Computed values

Crystal & Symmetry & System & Functional & Result & expt. \\
\hline
TiTa$_2$C$_2$ & Immm & - & DFT-HSE06 & lowest optical phonon frequency at Γ (imaginary shown as negative) 154.7 cm-1 & - \\
Cd$_3$Zn$_2$Te$_5$ & R3m & - & DFT-r2SCAN & lowest optical phonon frequency at Γ (imaginary shown as negative) 22.50 cm-1; average lattice thermal conductivity at 300 K 4.072 W m⁻¹ K⁻¹; lattice thermal conductivity perpendicular to the c axis at 300 K 4.424 W m⁻¹ K⁻¹; mean κ$_{lat}$ of the monoisotopic crystal at T = 300 K 4.144 W m⁻¹ K⁻¹ & - \\
YLuZr & P3m1 & - & SevenNet-l3i5 (machine-learned potential) & lowest optical phonon frequency at Γ (imaginary shown as negative) 51.17 cm-1 & - \\
TaBSe & R-3m & - & r²SCAN+D3(BJ) & lowest optical phonon frequency at Γ (imaginary shown as negative) 93.86 cm-1 & - \\
Al5PBi2Sb2 & R3m & - & DFT-r2SCAN & lowest optical phonon frequency at Γ (imaginary shown as negative) 30.88 cm-1 & - \\
Zr4NiCo & I422 & - & DFT-HSE06 & lowest optical phonon frequency at Γ (imaginary shown as negative) 87.20 cm-1 & - \\
Au$_5$Ni & P4/mmm & - & DFT-r2SCAN & lowest optical phonon frequency at Γ (imaginary shown as negative) 40.88 cm-1 & - \\
Sr$_3$PtO$_4$ & I4/mmm & same cell size and shape as Ba$_3$PtO$_4$ & DFT-HSE06 & lowest optical phonon frequency at Γ (imaginary shown as negative) -128.9 cm-1 & - \\
bismuth sulfide chloride (BiSCl) & P3m1 & - & HSE06+D3(BJ) & lowest optical phonon frequency at Γ (imaginary shown as negative) 104.1 cm-1 & - \\
CaYAgSe$_3$ & Cmcm & - & DFT-PBEsol & lowest optical phonon frequency at Γ (imaginary shown as negative) 41.50 cm-1; average ε$_∞$ 8.347; zero-frequency electronic refractive index (directional average) 2.889 & - \\
MgCs$_{2}$GeCl$_{6}$ & Fm$\bar{3}$m & cell parameters taken from Cs$_{2}$CdGeCl$_{6}$ & DFT-HSE06 & lowest optical phonon frequency at Γ (imaginary shown as negative) -61.85 cm-1 & - \\
Sc$_4$Ru$_3$In & P4/mmm & - & DFT-PBEsol & lowest optical phonon frequency at Γ (imaginary shown as negative) 102.8 cm-1; ρ$_{ab}$ (phonon-limited, 300 K) 15.45 μΩ cm; phonon-limited resistivity along the c axis at 300 K 10.82 μΩ cm; e-ph coupling constant 0.229; electron mean free path λ (300 K) 11.07 nm & - \\
FrKBr2 & R-3m & - & DFT-PBEsol & lowest optical phonon frequency at Γ (imaginary shown as negative) 51.92 cm-1; average ε$_∞$ 2.734; zero-frequency electronic refractive index (directional average) 1.653; extraordinary minus ordinary refractive index 0.013 & - \\
tetragonal scheelite BVO & I4$_1$/a & biaxial ε$_∥$ = -2%, (001) plane & DFT-r2SCAN & lowest optical phonon frequency at Γ (imaginary shown as negative) 69.08 cm-1; average ε$_∞$ 6.449; zero-frequency electronic refractive index (directional average) 2.540; extraordinary minus ordinary refractive index -0.213 & unstrained BiVO4 (phase not stated): refractive index = 2.45 (at 670 nm, mean index) \\
Cs$_2$SrF$_4$ & I4/mmm & biaxial ε$_∥$ = -1%, (001) plane & DFT-PBEsol & lowest optical phonon frequency at Γ (imaginary shown as negative) 23.97 cm-1; average ε$_∞$ 2.302; zero-frequency electronic refractive index (directional average) 1.517; extraordinary minus ordinary refractive index 0.016 & - \\
YLuBiO$_2$ & I4mm & - & MACE-MPA-0 (machine-learned potential) & lowest optical phonon frequency at Γ (imaginary shown as negative) 36.51 cm-1 & - \\